K2Li4UO6 (P-3m1)
functional: DFT (r2SCAN)
nearest neighbours (U–O): 2.07 Å
nearest neighbours (Li–O): 2.10 Å
nearest neighbours (K–O): 2.56 Å

HfPd6Zn (P4/mmm)
functional: DFT (r2SCAN)
nearest neighbours (Pd–Zn): 2.75 Å
nearest neighbours (Pd–Pd): 2.77 Å
nearest neighbours (Hf–Pd): 2.78 Å

CsAtF2 (R-3m)
functional: DFT (r2SCAN)
nearest neighbours (At–F): 2.19 Å
nearest neighbours (Cs–F): 3.03 Å

Ca2SnN2 (Cmce)
functional: DFT (r2SCAN)
nearest neighbours (Sn–N): 2.06 Å
nearest neighbours (Ca–N): 2.41 Å

Ir6Zn5Si (Immm)
functional: DFT (r2SCAN)
nearest neighbours (Ir–Si): 2.50 Å
nearest neighbours (Ir–Zn): 2.55 Å

Ti2FeIr (P4/mmm)
functional: DFT (r2SCAN)
nearest neighbours (Ti–Fe): 2.65 Å
nearest neighbours (Ti–Ir): 2.65 Å

CaPd4CuGa2 (R-3m)
functional: DFT (r2SCAN)
nearest neighbours (Pd–Cu): 2.47 Å
nearest neighbours (Pd–Ga): 2.56 Å
nearest neighbours (Ca–Pd): 3.02 Å

VRuPt2 (Pmmn)
functional: DFT (r2SCAN)
nearest neighbours (V–Ru): 2.66 Å
nearest neighbours (Pt–Pt): 2.70 Å

C10H12N2O8S2 (P-1)
functional: r2SCAN+rVV10
nearest neighbours (H–N): 1.04 Å
nearest neighbours (C–H): 1.08 Å
nearest neighbours (O–S): 1.44 Å
nearest neighbours (O–O): 1.48 Å

La2Ni3CuSi4 (P-4m2)
functional: DFT (r2SCAN)
nearest neighbours (Ni–Si): 2.35 Å
nearest neighbours (Cu–Si): 2.40 Å
nearest neighbours (La–Si): 3.13 Å

Pd3ZnB (Cmmm)
functional: DFT (r2SCAN)
nearest neighbours (Pd–B): 2.11 Å
nearest neighbours (Pd–Zn): 2.57 Å

lithium orthotantalate (I4/mmm)
functional: DFT (r2SCAN)
nearest neighbours (Ta–O): 1.92 Å
nearest neighbours (Li–O): 2.04 Å

Tl3U2NpS6 (C2/m)
functional: r2SCAN+rVV10
nearest neighbours (U–S): 2.80 Å
nearest neighbours (Np–S): 2.81 Å
nearest neighbours (Tl–S): 3.22 Å

RbMnTc2O8 (P-3)
functional: DFT (r2SCAN)
nearest neighbours (Tc–O): 1.72 Å
nearest neighbours (Mn–O): 2.07 Å
nearest neighbours (Rb–O): 3.08 Å

lithium lanthanum orthosilicate (P2_1/c)
functional: DFT (r2SCAN)
nearest neighbours (Si–O): 1.63 Å
nearest neighbours (Li–O): 1.96 Å
nearest neighbours (La–O): 2.40 Å

NiAuIn (Imma)
functional: DFT (r2SCAN)
nearest neighbours (Ni–Au): 2.63 Å
nearest neighbours (Ni–In): 2.63 Å